With HSEsol, we obtain for an iron interstitial in wurtzite GaN (most stable configuration of each charge state) (remark: not checked against measurements) a lowest eigenvalue of the elastic dipole tensor in charge state +3, with the Fermi level at the VBM (positive for lattice expansion) of 11.8 eV, an intermediate principal value of the elastic dipole tensor (positive = expansive) for charge state +3, Fermi level at the VBM of 22.1 eV and a largest eigenvalue of the defect force-dipole tensor at charge +3, with the Fermi level at the valence band edge (positive when the defect expands the lattice) of 22.1 eV.
Calculations on the reaction cyclo[C(CHCH)CCHCHCH]* + O* → cyclo[C(CHC)CCHCHCH]* + OH* on Rh(211) with optB88-vdW//rev-vdW-DF2 (remark: the same calculation in rev-vdW-DF2 missed its lab check) yield an E_a relative to separately adsorbed reactants of 0.99 eV.
Calculations on the etch step (*Si)2SiF2 + F(g) → (*Si)SiF3 + *Si• (F• breaking the Si-Si back bond; once the site has reacted with 1 F2) on Si(100)(2×1)-F, one F atop each dimer atom (periodic surface cell, 1.18 nm² in area) with rev-vdW-DF2//r2SCAN+rVV10 (remark: not checked against measurements; its electronic state is in doubt) yield a ΔE_rxn (separated reactants → product) of -4.18 eV.
With ωB97M-V//ωB97X-D3(BJ), we obtain for the gas-phase dissociative ionization e⁻ + InMe(acac) → In(acac)⁺ + CH3 + 2 e⁻ (acac: acetylacetonato) (remark: not checked against measurements) a thermodynamic threshold (T = 0 K) of 8.57 eV.
With scalar-relativistic r2SCAN, we obtain for an isolated pair of neutral Sc atoms (lowest electronic state found) an energy of the highest occupied orbital at an internuclear distance of 0.5 Å of -7.04 eV, an energy of the highest occupied orbital at an internuclear distance of 0.6 Å of -7.96 eV, an energy of the highest occupied orbital at an internuclear distance of 0.7 Å of -6.46 eV, an energy of the highest occupied orbital at an internuclear distance of 0.8 Å of -4.89 eV, an energy of the highest occupied orbital at an internuclear distance of 0.9 Å of -4.96 eV and an energy of the highest occupied orbital at an internuclear distance of 1 Å of -4.19 eV.
With r2SCAN + SOC + Boltzmann transport with a constant mean free path, we obtain for PdTe2 [P-3m1] (r2SCAN structure) (remark: the same calculation in r2SCAN missed its lab check; without dispersion, so weakly bound layers or chains may lie too far apart) a normal Hall coefficient at 295 K (low field along a, negative for n-type conduction) of -4.80 ×10⁻¹⁰ m³/C, a R_H (ordinary, B → 0, B ∥ c, T = 295 K, negative if electron-like) of -4.82 ×10⁻¹⁰ m³/C and a directionally averaged low-field Hall coefficient R_0 at T = 295 K of -4.81 ×10⁻¹⁰ m³/C.
Calculations on the formation of [Ag(NO3)(H2O)3] from [Ag(H2O)4]⁺ and NO3⁻ in aqueous solution with loss of H2O (ligand, in any protonation state: nitrate) with ωB97M-V/SMD//B3LYP-D4 with 12 explicit outer waters (remark: this method missed its lab check; the method's mean absolute error on like measurements is 1.8 log units) yield a log stability constant (log₁₀ K) at 25 °C of -0.8 and a standard reaction free energy ΔG° at 25 °C of 4.3 kJ mol⁻¹.
Calculations on the gas-phase dissociative ionization e⁻ + PH(SiH3) → PH + SiH3⁺ + 2 e⁻ with PBE0-D3(BJ)//ωB97X-D3(BJ) (remark: not checked against measurements) yield a thermodynamic threshold (T = 0 K) of 11.04 eV.
Calculations on the gas-phase reaction VO(OiPr)3 → VO(OiPr)2 + OiPr with PBE0-D3(BJ) yield a r(V-O), leaving ligand, reactant geometry of 1.754 Å, a total WMBO to the leaving ligand of 0.95, a relaxed force constant (1/compliance constant) of the scissile bond of 400 N/m, a Σq_Bader over the atoms of the leaving ligand, reactant state of -0.49 e and an unrelaxed electronic dissociation energy of 390 kJ mol⁻¹.
With scalar-relativistic r2SCAN, we obtain for a single gas-phase pair of neutral K and Ti atoms (most stable electronic state found, E = 0 for the dissociated atoms) (remark: not checked against measurements; r2SCAN's free Ti atom has a configuration that isn't the lowest in CCSD(T)) a two-body interaction energy at 2.4 Å separation of 0.212 eV, a two-body interaction energy at 2.6 Å separation of -0.151 eV and a two-body interaction energy at 2.8 Å separation of -0.379 eV.
Calculations on C at the Rh(111)/α-quartz SiO2(0001) coincidence interface with O-terminated SiO2 (areal solute density 1/0.81 nm⁻², commensurate 13:4 surface cells, θ = 13.9°, ε(SiO2) = -1.5%, -1.5%) with PBEsol (remark: not checked against measurements; an idealized interface, with no sites tried inside the SiO2) yield an E_seg,min (from a bulk Rh interstitial site, negative if bound) of -0.70 eV.
With rev-vdW-DF2//r2SCAN+rVV10, we obtain for the etch step (*N)3Si(NH2) + HF(g) + H2O(g) → (*N)3SiF + H2O(g) + NH3(g) (HF replacing NH2, with H2O as the proton's relay) on a-Si3N4 with 4.3 NH2/nm² and 4.3 NH/nm² (Si center with Si-N distances of 1.72, 1.75, 1.77 and 1.77 Å before reaction, 1.72 Å bond cleaved, 1.16 nm² simulation cell) (remark: r2SCAN+rVV10 missed its lab check on barriers; a barrierless path may exist; a higher saddle may lie on the way; its edge-sharing tetrahedra may be unusually reactive; one patch of a glass that a learned potential made; one site of one small amorphous model; the saddle covers only a later part of the step; the surface is metastable, as it has a lower form) a forward barrier from the adsorbed state of 0.94 eV, a relative TS energy (separated reactants = 0) of -0.64 eV and an overall barrier height (greatest energy of any state above any preceding one, desorption steps included) of 0.94 eV.
With transition-state theory on r2SCAN+rVV10, we obtain for TaCl5 adsorbed on a full inhibitor layer of aniline (bound by aniline → C6H6N* + ½ H2; 1.9 per nm²), less one molecule per cell, on bare (0001) face of ruthenium (1.57 nm² surface unit cell, gas-phase pressure of 10 Pa) (remark: not checked against measurements; with estimated vibrations) a log10 θ_mol,eq (fractional, non-reactive) at 400 °C of 0.0.
Calculations on aluminum incorporated on the zinc sublattice in InGaZnO4 [P2/m] (cation-ordered phase, lowest-total-energy configuration at each defect charge) with HSE06 (remark: not checked against measurements) yield a lowest eigenvalue of the elastic dipole tensor in charge state +1, with the Fermi level at the VBM (positive for lattice expansion) of -6.8 eV, an intermediate principal value of the elastic dipole tensor (positive = expansive) for charge state +1, Fermi level at the VBM of -6.2 eV and a largest eigenvalue of the defect force-dipole tensor at charge +1, with the Fermi level at the valence band edge (positive when the defect expands the lattice) of 0.1 eV.
Calculations on an O atom (bonded to 3 In and 1 Zn; to 2 In and 2 Zn without the defect; 2.52 Å from the defect) at an O vacancy holding one H (charge -1; as H on metal; the missing O was bonded to 3 In and 1 Zn; nearest metals In at 1.8 Å, In at 2.0 Å, Zn at 2.1 Å, In at 3.2 Å and In at 3.4 Å) in amorphous In-Zn mixed oxide with a molar In-to-Zn ratio of 2:1 with r2SCAN (remark: such values missed their lab check; a learned potential made the glass; it may ionize in a larger cell; metals trap two of the electrons, and in HSE06 such forms are almost never as stable as charge +1; includes a lasting rearrangement of the glass) yield a ¹⁷O quadrupolar coupling constant C_Q of 2.91 MHz and a η_Q of 0.19.
With LDA on r2SCAN+rVV10 geometries, we obtain for a free-standing (010) slab of monoclinic (P21/c) ZrO2 with 6 cation layers (surface loading of 1 HF for every 27 Å² of each face) (remark: not checked against measurements) a surface energy per unit area (mean of both faces, relative to the crystal and free HF at 0 K) of 0.29 J/m^2, a total energy referenced to the bulk monoclinic (P21/c) crystal and isolated HF molecules at T = 0 K of 82.4 meV per cation and a ΔE per adsorbed HF with respect to the clean film (negative when adsorption is favored) of -2.149 eV.
With HSE06 on r2SCAN geometries, we obtain for a Ga atom (bonded to 4 O at 1.81 to 1.88 Å) (the lower in coupling of 2 such) in amorphous mixed oxide of indium, gallium and zinc in the atomic proportions 3:2:1 (quenched, defect-free, sample ID 2) (remark: such values missed their lab check; a learned potential made the glass) a ⁷¹Ga quadrupolar coupling constant C_Q of 12.3 MHz.
With LAK on r2SCAN geometries, we obtain for a Ga atom (bonded to 4 O; 3.81 Å from the defect) at an O vacancy (charge +2; the missing O was bonded to 1 In and 2 Ga; nearest metals Ga at 1.9 Å, In at 2.5 Å, Ga at 2.7 Å, In at 3.4 Å and Ga at 3.5 Å) in amorphous In-Ga mixed oxide with a molar In-to-Ga ratio of 1:1 (remark: such values missed their lab check; a learned potential made the glass; includes a lasting rearrangement of the glass) a ⁷¹Ga quadrupolar coupling constant C_Q of 22.7 MHz.
With RPBE on rescaled PBEsol geometries, we obtain for the (2 2 -1) surface plane of MoSi2 (C11b structure, unreconstructed, vicinal to (110), third lowest-energy edge termination in PBEsol at midway chemical potentials, whose least coordinated atom is Mo with 5 neighbours, with 1 fewer Si atom per period than the crystal and its terraces would have) (remark: not checked against measurements) a vacuum work function of 3.73 eV.
With r2SCAN + T-matrix and Boltzmann transport, we obtain for chlorine incorporated on the oxygen sublattice in rock-salt MgO (defects of charge +1 at 1 × 10²⁰ cm⁻³, no scattering by free electrons or holes) (remark: this method missed its lab check on dopants that give free carriers; the defect's scattering is probably a little low) a lattice thermal conductivity reduction at 300 K of 19 % and an increase in inverse thermal conductivity at 300 K of 4.4 m K/kW.
Calculations on the gas-phase reaction W((CH3)3CN)2(N(CH3)2)2 → WH((CH3)3CN)2(N(CH3)2) + CH3NCH2 with r2SCAN+rVV10//PBE0-D3(BJ) (remark: not checked against measurements) yield a reaction enthalpy at 298 K of 165.9 kJ mol⁻¹.
With r2SCAN on HSE06 geometries, we obtain for the arsenic-vacancy pair (As_Si–V_Si) in 4H-SiC [P6_3mc] (4H polytype, charge -1, spin 1, on the quasi-cubic site of Si and the quasi-cubic site of Si, about C1 symmetry, nucleus: Si with 4 C at 1.83 to 1.90 Å, 4.92 Å from the atom with the most spin) (remark: the isotropic part lacks core polarization) an A_iso(²⁹Si) of 16.2 MHz and an axial spin-dipolar term b of the ²⁹Si A-tensor (A∥ = a_iso + 2b) of 0.19 MHz.
With optB88-vdW//rev-vdW-DF2, we obtain for HCHO adsorbate on IrSi(011) with Si termination, indexed with axes b < a < c (remark: the same calculation in rev-vdW-DF2 missed its lab check on binding energies) a Gibbs adsorption energy within the harmonic approximation at 200 °C and 10 Pa of -0.45 eV, a Gibbs adsorption energy within the harmonic approximation at 300 °C and 10 Pa of -0.19 eV and a Gibbs adsorption energy within the harmonic approximation at 400 °C and 10 Pa of 0.07 eV.
Calculations on electron ionization of gaseous TaCl5(PH3) with neutral loss of TaCl5 to leave PH3⁺ and 2 free electrons with ωB97M-V//ωB97X-D3(BJ) (remark: not checked against measurements) yield a thermodynamic threshold (T = 0 K) of 10.45 eV.